{"compound": "Si2N2O", "space_group": "Cmc21", "system": "N on O's site next to a vacancy of O, charge 0, spin 1/2, about Cs symmetry, nucleus: Si with 3 N at 1.75 to 1.77 Å, 3.02 Å from the atom with the most spin, mean of 2 alike", "method": "r2SCAN on HSE06 geometries", "site spin magnetisation (Voronoi-cell integration) [electrons]": -0.002}
{"compound": "the gas-phase reaction SiH3(NHMe) → SiH2 + MeNH2", "method": "r2SCAN-D4//PBE0-D3(BJ)", "remark": "not checked against measurements", "enthalpy of reaction at 298 K [kJ mol⁻¹]": 290.8}
{"compound": "Hf3As2", "space_group": "Pnma, No. 62", "system": "r2SCAN structure, axes b < c < a", "method": "DFT (PBEsol)", "specific Sharvin conductance, (001) plane [×10¹⁵ S/m²]": 0.265, "specific Sharvin conductance, (100) plane [×10¹⁵ S/m²]": 0.224, "specific Sharvin conductance, (010) plane [×10¹⁵ S/m²]": 0.229, "specific Sharvin conductance, (110) plane [×10¹⁵ S/m²]": 0.228, "specific Sharvin conductance, (101) plane [×10¹⁵ S/m²]": 0.248, "specific Sharvin conductance, (011) plane [×10¹⁵ S/m²]": 0.236}
{"compound": "HI adsorbed on the clean TiN(100) surface", "system": "coverage 0.86 per nm², reacted: split into I (on Ti) and H (on Ti), 1 I-H bond opened", "method": "RPBE", "remark": "the same calculation in r2SCAN+rVV10 missed its lab check; other products may be lower", "reactive chemisorption energy, gas-phase reference (negative = exothermic) [eV]": -1.08}
{"compound": "AlCl_ads → Al_ads + Cl_ads on the (321) surface of molybdenum", "method": "harmonic transition-state theory on optB88-vdW//rev-vdW-DF2", "remark": "the same calculation in rev-vdW-DF2 missed its lab check on barriers", "log10 of the rate constant of the forward reaction in s⁻¹ at 200 °C": 11.7, "log10 of the rate constant of the forward reaction in s⁻¹ at 300 °C": 11.8, "log10 of the rate constant of the forward reaction in s⁻¹ at 400 °C": 11.9, "common logarithm of the rate constant of the back reaction in s⁻¹ per site, at 300 °C and unit coverages": 7.6, "log10 of the reactive sticking probability at 300 °C": 0.0}
{"compound": "W (110), bare", "system": "tricarbonyl(trimethylenemethane)ruthenium adsorbed on a full inhibitor layer of 3-hexyne (bound by hexyne → C6H9* + ½ H2; 3.4 per nm²), 1.48 nm² cell, gas at 10 Pa", "method": "transition-state theory on optB88-vdW//r2SCAN+rVV10", "remark": "not checked against measurements; with estimated vibrations", "log₁₀ of the equilibrium fractional surface coverage of the undissociated molecule at 250 °C, reactions excluded": -8.7}
{"compound": "Al self-diffusion along the Σ9 (114)[1-10] symmetric tilt grain boundary in fcc Al", "method": "DFT (PBEsol)", "remark": "the same calculation in r2SCAN missed its lab check", "migration activation energy of Al monovacancies along [1-10] [eV]": 0.25, "migration activation energy of Al monovacancies along [22-1] [eV]": 0.60, "E_m(Al_i) along [1-10], self-interstitial [eV]": 0.00, "E_m(Al_i) along [22-1], self-interstitial [eV]": 2.09}
{"compound": "Si-N bond-breaking reaction in wet etching of silicon nitride (modeled as a Si(NH2)3-NHSiH3 cluster) by aqueous HF2⁻ with NH4⁺", "system": "3 further explicit waters, etchant at 1 mol/L, its parts already together, associative path", "method": "PBE0-D3(BJ)/SMD//B3LYP-D4", "remark": "this method missed its lab check; probably overstates the barrier, as another protonated group would leave first; ωB97M-V's Si-N barriers are far below those from measured etch rates", "Gibbs free energy barrier at 25 °C (largest rise from the reactants or any preceding minimum, including off-path minima) [kJ mol⁻¹]": 40.2, "base-10 logarithm of the per-bond Eyring rate in s⁻¹ at 25 °C and a pre-associated etchant concentration of 1 mol L⁻¹": 5.7}
{"compound": "amorphous In-Zn oxide (In:Zn = 1:2)", "system": "Zn atom (bonded to 4 O; to 5 O without the defect; 2.41 Å from the defect) at an O vacancy (charge +2; the missing O was bonded to 3 In and 2 Zn; nearest metals Zn at 2.2 Å, In at 2.4 Å, In at 2.4 Å, Zn at 2.4 Å and In at 2.6 Å)", "method": "LAK on r2SCAN geometries", "remark": "such values missed their lab check; a learned potential made the glass", "nuclear quadrupole coupling constant C_Q of ⁶⁷Zn [MHz]": 20.5}
{"compound": "RuTi", "space_group": "Pm-3m, No. 221", "system": "Al diffusion via vacancies, on Ti's site, paired with a vacancy of Ti", "method": "optB86b-vdW on r2SCAN geometries", "remark": "not checked against measurements; an upper bound; activation energies built on it missed their lab check", "migration energy for three-dimensional diffusion [eV]": 2.64, "highest saddle-point energy for solute jumps, relative to the most stable solute–vacancy pair [eV]": 2.20}
{"compound": "Cu (111), bare", "system": "reaction [C2H4S]H* + RuO4 → [C2H4S]ORuO2(OH)* at a full inhibitor layer of ethanethiol (bound by EtSH → C2H5S* + ½ H2; 6.1 per nm²), 1.48 nm² cell, gas at 10 Pa", "method": "transition-state theory on rev-vdW-DF2//r2SCAN+rVV10", "remark": "not checked against measurements; a product has no bond to the surface, and might desorb; each molecule is taken to wait as the bound ion; other bonds change too; the adsorbed precursor is ionized, so this holds only at about one per cell; with estimated vibrations", "log10 of the net turnover frequency in s⁻¹ at 150 °C, neglecting competing reactions": -3.8, "log10 of the net turnover frequency in s⁻¹ at 250 °C, neglecting competing reactions": -3.1, "log10 of the net turnover frequency in s⁻¹ at 350 °C, neglecting competing reactions": -3.1}
{"compound": "bare monoclinic HfO2(001)", "system": "ordered monolayer of the carboxylic acid C11H5F17O2 (R-COOH → RCOO* + H*, R = 1H,1H,2H,2H-perfluorodecyl, H* on a surface anion), 2.53 molecules per nm², 2 per cell", "method": "rev-vdW-DF2", "remark": "this kind of calculation missed its lab check; includes a rearrangement of the surface", "d_SAM (top uncoated-surface atom to top adsorbate atom, excl. H) [Å]": 11.5}
{"compound": "MoO2(HCl)N* → MoO2N* + HCl* on the Mo/N-terminated β-Mo2N(001) surface", "method": "optB88-vdW//rev-vdW-DF2", "remark": "the same calculation in rev-vdW-DF2 missed its lab check; only an estimate, as no saddle converged; further bonds break past the saddle", "forward activation barrier from the adsorbed reactant [eV]": 0.02}
{"compound": "amorphous SiO2 with 2.1 OSiMe3 and 2.1 OH per nm²", "system": "surface Si atom (bonded to O and 2 C, and to O of the adsorbate; 1.2 Å below the adsorbate-free surface's top heavy atom) beside reacted HCOOH (turned into C2H5O2 (with CH3 from the slab, on Si)), coverage 0.69 per nm²", "method": "PBEsol ΔSCF on r2SCAN+rVV10 geometries", "remark": "its lab check passed, but had no case like this; one small patch, and a learned potential made the glass; the surface is metastable, as it has a lower form; other products may be lower", "Si 2p3/2 XPS binding energy referred to the vacuum level of the surface before adsorption and calibrated to a single measured peak [eV]": 106.15, "Si 2p3/2 binding energy shift relative to the substrate peak [eV]": -1.98}
{"compound": "short-circuited Ti(0001)/Hf0.5Zr0.5O2(111)/Ti(0001) capacitor with a polar Pca2_1 film", "system": "6 cation planes thick, ordered alloy, hcp Ti strained to fit the film, abrupt single-domain model, polarization counted from cubic fluorite", "method": "r2SCAN+rVV10", "remark": "this method missed its lab check; the electrode is strained by up to 7.9%; an electrode reconstructed; includes any change in the interface's bonding", "change in electron Schottky barrier height on polarization reversal (P away from minus toward the electrode) [eV]": -0.14, "change in electron Schottky barrier height on polarization reversal, scaled to a thick film (P away from minus toward the electrode) [eV]": -0.13, "effective screening length λ [Å]": -0.018}
{"compound": "a-InZnO (In:Zn = 1:5)", "system": "O atom (bonded to 1 In and 3 Zn at 1.97 to 2.15 Å), defect-free, quenched sample 2", "method": "HSE06 on r2SCAN geometries", "remark": "such values missed their lab check; a learned potential made the glass", "nuclear quadrupole coupling constant C_Q of ¹⁷O [MHz]": 2.83}
{"compound": "a-InGaO (In:Ga = 1:1)", "system": "Ga atom (bonded to 5 O at 1.88 to 2.09 Å) (the higher in coupling of 2 such), defect-free, quenched sample 1", "method": "r2SCAN with semicore states", "remark": "such values missed their lab check; a learned potential made the glass", "⁷¹Ga quadrupole coupling C_Q (eQV_zz/h) [MHz]": -8.0}
{"compound": "structurally rearranged OH-functionalized amorphous InGaZnO4 surface following OH-to-Br ligand exchange at 1.7 nm⁻²", "system": "1.16 nm² cell", "method": "r2SCAN+rVV10", "remark": "one patch of a glass that a learned potential made", "E_HOMO of the slab's top half (vs. vacuum level) [eV]": -7.17, "E_CBM − E_vac for the slab's top half [eV]": -4.85}
{"compound": "P21/c monoclinic phase of HfO2 with Mg dopants at 3.12% of cation sites and charge-neutralizing O vacancies at 1.56% of sites", "system": "clamped to the polar phase's (111) plane at -3% biaxial strain, in its own lowest orientation, one quasi-random Hf31MgO63 cell", "method": "DFT (r2SCAN)", "remark": "not checked against measurements; the monoclinic phase is strongly distorted", "short lattice constant of the pseudocubic cell [Å]": 5.018, "median of the three pseudocubic lattice parameters [Å]": 5.138, "longest edge of the pseudocubic cell [Å]": 5.332}
{"compound": "the gas-phase reaction Se(nPr)2 → Se(nPr) + nPr", "method": "PBE0-D3(BJ)", "bond strength as the dissociation enthalpy at T = 298 K [kJ mol⁻¹]": 260.9, "entropy of reaction at 298 K and 1 bar [J/(mol K)]": 200}
{"compound": "Ta3Ni2Si", "space_group": "Fd-3m, No. 227", "system": "r2SCAN structure", "method": "LAK + Boltzmann transport with a constant mean free path", "remark": "not checked against measurements", "transverse ordinary magnetoresistance Δρ/ρ_0 (three-axis mean, B × mean free path = 100 T·nm) [%]": 6.4, "transverse ordinary magnetoresistance Δρ/ρ_0 (three-axis mean, B × mean free path = 1000 T·nm) [%]": 120, "orbital Δρ_∥/ρ_0 averaged over three axes at Bℓ = 100 T·nm [%]": 3.2, "orbital Δρ_∥/ρ_0 averaged over three axes at Bℓ = 1000 T·nm [%]": 32}
{"compound": "gaseous ReO⁺", "system": "quintet, cation of: rhenium monoxide", "method": "B2GP-PLYP-D3(BJ)//ωB97X-D3(BJ)", "remark": "a ground state's spin is unsure", "E_el(S = 1) − E_el(S = 2) [eV]": -0.37}
{"compound": "gaseous AlH(OH)2", "system": "name: hydridodihydroxoaluminium", "method": "binary-encounter-Bethe (BEB) theory on Hartree-Fock orbitals with an ωB97M-V threshold", "remark": "not checked against measurements", "Maxwell-averaged electron ionisation rate coefficient ⟨σv⟩ at T_e = 2 eV [m³/s]": 7.2e-17, "Maxwell-averaged electron ionisation rate coefficient ⟨σv⟩ at T_e = 3 eV [m³/s]": 7.9e-16, "Maxwell-averaged electron ionisation rate coefficient ⟨σv⟩ at T_e = 5 eV [m³/s]": 6.4e-15, "Maxwell-averaged electron ionisation rate coefficient ⟨σv⟩ at T_e = 10 eV [m³/s]": 3.9e-14}
{"compound": "the gas-phase reaction SiCl3N(C(CH3)(NCH(CH3)2))(CH(CH3)2) → CH3CH(CH3)NC(CH3)NC(CH3)CH3 + SiHCl3", "method": "PBE0-D3(BJ)", "magnitude of the imaginary vibrational wavenumber at the saddle point [cm-1]": 474, "C–H distance in the transition state, breaking bond [Å]": 1.682, "Si–N distance in the transition state, breaking bond [Å]": 2.936, "Si-H bond length in the transition state (forming bond) [Å]": 1.538}
{"compound": "cobalt interstitial in hydrogenated SiCN glass, 39 at.% hydrogen", "system": "charge -1, Fermi level at mid-gap, mean over cells' lowest sites", "method": "r2SCAN+rVV10 on r2SCAN geometries", "remark": "not checked against measurements; the glass is a bond-switching model", "E_sol vs. bulk Co [eV]": 2.37, "E_sol vs. isolated Co atom [eV]": -2.52}
{"compound": "tetragonal barium titanate", "system": "Mo interstitial (Mo_i)", "method": "G0W0 from r2SCAN + r2SCAN relaxation energies", "remark": "the perfect host is probably unstable at 0 K; a lower state may be missing; less sure for a partly filled d or f shell; an unsure finite-size correction; the host's gap is unsure; not converged with the cell's size; not checked against measurements", "ε(6+/5+) − E_v [eV]": 1.37}
{"compound": "B(OH)2-OSi(OH)3 + HF reaction in water (B–O cleavage, borosilicate glass cluster model)", "system": "3 further explicit waters, etchant at 1 mol/L, associative path", "method": "DLPNO-CCSD(T)/CBS//B3LYP-D4 plus ωB97M-V/SMD solvation", "remark": "this method missed its lab check", "ΔG of the reactant complex vs. separated reactants (25 °C) [kJ mol⁻¹]": 18.2, "relative Gibbs energy of TS1 (B-F bond forming and H transfer, 25 °C, separated reactants taken as zero) [kJ mol⁻¹]": 60.1, "free energy of intermediate 1 (adduct) at 25 °C with respect to the separated reactants [kJ mol⁻¹]": 28.9, "relative free energy at 25 °C of the adduct formed as the second intermediate, with the sum of the isolated reactants set to zero [kJ mol⁻¹]": 38.2, "Gibbs free energy change from the isolated reactants to transition state 3 (boron–oxygen bond scission) at 25 °C [kJ mol⁻¹]": 43.3, "Gibbs free energy change from the separated reactants to the product complex at 25 °C [kJ mol⁻¹]": 11.4}
{"compound": "amorphous indium gallium zinc oxide with an atomic ratio of In:Ga:Zn = 2:1:1", "system": "O atom (bonded to 1 In, 1 Ga and 1 Zn at 1.84 to 2.01 Å), defect-free, quenched sample 5", "method": "r2SCAN with semicore states", "remark": "such values missed their lab check; a learned potential made the glass", "nuclear quadrupole coupling constant C_Q of ¹⁷O [MHz]": 5.72}
{"compound": "an O vacancy near the interface of monoclinic HfO2(001) on amorphous SiO2", "system": "0.6 Å into the amorphous SiO2 from interface 2, at a site bonded to 1 Hf + 1 Si", "method": "TASK", "remark": "one site in one model; not converged with the cell's size; the same calculation in HSE06 missed its lab check", "height of the +2/0 charge-state transition level above the valence band maximum of monoclinic HfO2 [eV]": 3.21}
{"compound": "CH3CN* → CH3C* + N* on Ir(111)", "method": "r2SCAN+rVV10//rev-vdW-DF2", "remark": "the same calculation in rev-vdW-DF2 missed its lab check", "forward activation barrier from the adsorbed reactant [eV]": 0.92, "apparent activation energy relative to the gas-phase reactant [eV]": -0.68}
{"compound": "As substituting for Si at the coincidence interface of C54 TiSi2(001) with two sheets of graphene", "system": "one solute atom per 0.59 nm², matched at 1:4 surface cells, rotated by 0.1°, graphene strained by -2.8% and -3.4%, with a the shortest axis and c the longest", "method": "rev-vdW-DF2", "remark": "not checked against measurements; an idealized interface, with no sites tried inside the graphene", "energy change on moving the solute from a substitutional site in bulk TiSi2 to the most stable segregation site [eV]": -0.80}
{"compound": "Si₂Ge-back-bonded Ge dangling bond near the interface of SiO2 with strain-free Si0.5Ge0.5(001)", "system": "0.9 Å into the Si0.5Ge0.5 from interface 1, Fermi level at the VBM of Si0.5Ge0.5, against H2 molecules", "method": "HISS", "remark": "one site in one model; not checked against measurements", "defect formation energy with the hydrogen-passivated site as the starting structure, charge +1 [eV]": 1.39, "defect formation energy with the hydrogen-passivated site as the starting structure, charge 0 [eV]": 1.07, "defect formation energy with the hydrogen-passivated site as the starting structure, charge -1 [eV]": 1.67}